{"formula": "Ca₃Pd₇Ag₂", "sg": "C2/m, No. 12", "case": "neutral Pd vacancy defect (VPd) (6-fold site), 36 atoms per supercell, pure elements as reference", "xc": "PBEsol", "remark": "doubtful: it relaxed to a cell whose proportions differ from the given one's by over 8%", "formation energy [eV]": 1.7}
{"formula": "magnesium boronitride", "sg": "P6₃/m, No. 176", "case": "neutral Mg vacancy defect (VMg), 28 atoms per supercell, pure elements as reference", "xc": "PET-OMat-S+D3(BJ) (machine-learned potential)", "formation energy [eV]": 5.2}
{"formula": "Ca₅Ge₃", "sg": "I4/mcm, No. 140", "case": "neutral Ca vacancy defect (VCa) (5-fold site), supercell size: 32 atoms, chemical potential limit: Ge-rich", "xc": "optB88-vdW", "remark": "doubtful: it includes the strain energy of another functional's geometry", "formation energy [eV]": 1.3}
{"formula": "Ca₄La₂As₃O₂", "sg": "I4/mmm, No. 139", "case": "neutral O self-interstitial (Oᵢ), 44 atoms per supercell, pure elements as reference", "xc": "HSE06", "remark": "doubtful: it includes the strain energy of another functional's geometry", "formation energy [eV]": -5.0}
{"formula": "phosphonium bromide", "sg": "P4/nmm, No. 129", "case": "neutral Br vacancy defect (VBr), 48 atoms per supercell, pure elements as reference", "xc": "HSE06+D3(BJ)", "remark": "doubtful: it includes the strain energy of another functional's geometry", "formation energy [eV]": 4.3}
{"formula": "distrontium divanadate", "sg": "P1̄, No. 2", "case": "neutral Sr self-interstitial (Srᵢ), 44 atoms per supercell, pure elements as reference", "xc": "r²SCAN", "formation energy [eV]": -0.6}
{"formula": "Cd₂Zn₅S₇", "sg": "R3m, No. 160", "case": "neutral Cd vacancy defect (VCd) (site 1 of 2), 42 atoms per supercell, pure elements as reference", "xc": "r²SCAN", "formation energy [eV]": 4.0}
{"formula": "La₂CN₃Cl", "sg": "Cmmm, No. 65", "case": "neutral La vacancy defect (VLa) (6-fold site), 28 atoms per supercell, pure elements as reference", "xc": "PBEsol", "formation energy [eV]": 6.6}